DFT results

clean Ge(001)-(2×1), reaction H2Se(g) → SeH* + H* (dissociative adsorption) at neighbouring atoms of two dimers in one row (bare Ge and bare Ge), cell cross-section 2.56 nm² parallel to the surface | r²SCAN+rVV10 | TS distance between the Se and Ge atoms that become bonded 2.56 Å | TS distance between the H and Ge atoms that become bonded 1.98 Å | R(Se-H) in the transition-state geometry, bond broken 1.70 Å | lower bound on the imaginary frequency of the transition state 228 cm^-1